Calculated properties

According to DFT (r2SCAN), an O atom (bonded to 3 In; to 3 In and 1 Zn without the defect; 2.47 Å from the defect) at an O vacancy holding one H (charge -1; as H on metal; the missing O was bonded to 4 In; nearest metals In at 1.9 Å, In at 2.0 Å, In at 2.5 Å, In at 2.7 Å and Ga at 3.6 Å) in amorphous InGaZnO4 with a low mass density of 5.53 g cm⁻³ (remark: not checked against measurements; a learned potential made the glass; metals trap two of the electrons, and in HSE06 such forms are almost never as stable as charge +1; includes a lasting rearrangement of the glass; without the cell's charged background, about 0.2 eV higher per unit of positive charge; with the core hole its sign may differ) has an initial-state O 1s binding-energy shift (relative to its element's mean in the defect-free film) of -0.34 eV and an initial-state O 1s binding-energy shift (relative to the same atom without the defect) of 0.02 eV. At the rev-vdW-DF2//r2SCAN+rVV10 level, the etch step *Hf + *OH + HCl(g) → *Hf-Cl + H2O(g) (HCl turning OH into H2O) on hydroxylated monoclinic HfO2 (-111) surface with 2.3 terminal OH/nm² and 2.3 bridging OH/nm² (cell area 1.31 nm²) (remark: not checked against measurements; a barrierless path may exist; a lower path may exist; other bonds change too) shows a reverse barrier (from the adsorbed products) of 0.76 eV. According to r2SCAN+rVV10, the reaction O-H* + HfCl4 → O-HfCl3* + HCl at a full inhibitor layer of bis(dimethylamino)dimethylsilane (bound by SiMe2(NMe2)2 + H* → SiC4H12N* + C2H7N; 0.7 per nm²) on methylated a-SiO2 (SiOCH model) with 2.8 Si-CH3 and 1.4 OH per nm² (supercell area of 1.45 nm²) (remark: one patch of a glass that a learned potential made; the slab may have a lower form) has a reacting H-Cl distance at the transition state of 1.43 Å, a reacting Hf-O distance at the transition state of 2.02 Å, a reacting O-H distance at the transition state of 1.40 Å and a reacting Hf-Cl distance at the transition state of 2.78 Å. At the RPBE ΔSCF on r2SCAN+rVV10 geometries level, an O atom (in C5MoO5; bonded to C; 3.6 Å above the adsorbate-free surface's top heavy atom; one of 2 alike) of reacted Mo(CO)6 (split into C5MoO5 (on Mo and O) and CO (on Mo)) on O(2×1)/Mo(110) with threefold-hollow adsorption at θ_O = 0.5 (surface coverage 0.89 nm⁻²) (remark: its lab check passed, but had no case like this; other products may be lower) shows a core-level O 1s binding energy (from the Fermi level, calibrated to one measured line) of 532.64 eV.